{"formula": "AuBr3", "sg": "P21/c", "xc": "MACE-MPA-0 (machine-learned potential)", "remark": "doubtful: it includes the strain energy of another functional's geometry", "energy of formation [eV/atom]": -0.3, "measured": "formation enthalpy -53.26 kJ/mol (298 K)"}
{"formula": "PbCdSnTe3", "sg": "Imm2", "xc": "PET-OMat-S (machine-learned potential)", "energy of formation [eV/atom]": -0.3}
{"formula": "MnCoPt2Ni2", "sg": "P2/m", "xc": "PBEsol", "energy of formation [eV/atom]": -0.1}
{"formula": "rhombohedral Sc8AsP3Te4", "sg": "R-3m, rhombohedral", "xc": "HSE06", "energy of formation [eV/atom]": -1.6}
{"formula": "hexagonal Ta4SnC2As", "sg": "P-6m2, hexagonal", "xc": "PBEsol", "energy of formation [eV/atom]": -0.6}
{"formula": "Rh4Co5Ni", "sg": "P-6m2", "xc": "PBEsol", "energy of formation [eV/atom]": 0.1}
{"formula": "Mo2Ru7Co", "sg": "P3m1", "xc": "r2SCAN", "energy of formation [eV/atom]": 0.1}
{"formula": "rhombohedral strontium zinc oxide (SrZnO2)", "sg": "R-3m, rhombohedral", "xc": "HSE06", "energy of formation [eV/atom]": -2.1}
{"formula": "tetragonal ruthenium silicide (RuSi2)", "sg": "P4/mmm, tetragonal", "xc": "RPA@PBEsol", "remark": "doubtful: it includes the strain energy of another functional's geometry", "energy of formation [eV/atom]": -0.4, "measured": "RuSi2 (phase not stated): formation enthalpy -16 kcal/mol (298 K)"}
{"formula": "orthorhombic Pb2Si11C", "sg": "Imm2, orthorhombic", "xc": "r2SCAN", "energy of formation [eV/atom]": 0.3}
{"formula": "orthorhombic lanthanum hafnium zirconium oxide (La4HfZrO10)", "sg": "Amm2, orthorhombic", "xc": "LDA", "remark": "doubtful: it includes the strain energy of another functional's geometry", "energy of formation [eV/atom]": -3.7}
{"formula": "orthorhombic tantalum molybdenum oxide (Ta2MoO8)", "sg": "Cmmm, orthorhombic", "xc": "LAK", "remark": "doubtful: it includes the strain energy of another functional's geometry", "energy of formation [eV/atom]": -2.8}
{"formula": "tetragonal zirconium boride (Zr3B2)", "sg": "P4/mbm, tetragonal", "xc": "AM05", "remark": "doubtful: it includes the strain energy of another functional's geometry", "energy of formation [eV/atom]": -0.5}
{"formula": "rhombohedral cobalt nickel sulfide (CoNiS3)", "sg": "R-3, rhombohedral", "xc": "optB88-vdW", "energy of formation [eV/atom]": -0.5}
{"formula": "tetragonal hafnium tantalum nitride (Hf4TaN4)", "sg": "I4/m, tetragonal", "xc": "r2SCAN", "energy of formation [eV/atom]": -1.6}
{"formula": "ScC2", "sg": "C2/c", "xc": "PBEsol", "energy of formation [eV/atom]": -0.2}
{"formula": "tetragonal LiZnBN2", "sg": "I-4m2, tetragonal", "xc": "PBEsol", "energy of formation [eV/atom]": -0.6}
{"formula": "NaLiHfTeO6", "sg": "R3", "xc": "HSE06", "energy of formation [eV/atom]": -2.2}
{"formula": "orthorhombic Si4CSn3", "sg": "Pmm2, orthorhombic", "xc": "r2SCAN", "energy of formation [eV/atom]": 0.4}
{"formula": "orthorhombic Na2SiS3", "sg": "Cmc2_1, orthorhombic", "xc": "HSE06", "energy of formation [eV/atom]": -1.1}
{"formula": "Y2MnCo3", "sg": "R-3m", "xc": "PBEsol", "energy of formation [eV/atom]": -0.2}
{"formula": "tetragonal intermetallic SrNiPdSn2", "sg": "P4/nmm, tetragonal", "xc": "r2SCAN", "energy of formation [eV/atom]": -0.6}
{"formula": "C12H18Cd2Cl4N6Te2", "sg": "P-1", "xc": "LDA", "energy of formation [eV/atom]": -0.3}
{"formula": "cubic TaF3Cl", "sg": "Pm-3m, cubic", "xc": "LDA", "energy of formation [eV/atom]": -2.4}